Simulation summary

DFT (PBEsol) predicts that W substituting for Sc at the coincidence interface of Al3Sc(111) with N-terminated TiN(111) (one solute atom per 0.87 nm², matched at 1:4 surface cells, rotated by 0°, TiN strained by -3.4% and -3.4%) (remark: not checked against measurements; an idealized interface, with no sites tried inside the TiN) has a solute binding energy at the most stable site relative to a substitutional site in bulk Al3Sc, negative if bound of -0.35 eV.